Simulation summary

r²SCAN+rVV10 gives SiS (Cmcm) an incompressibility of 32 GPa.

r²SCAN+rVV10 gives TeF4 (C2221) (no spin) a mass per unit volume of 4.62 g/cm3 and an energy of cohesion of 3.46 eV/atom. Measurements on TeF4 (P212121) find a density of 4.21 g/cm³.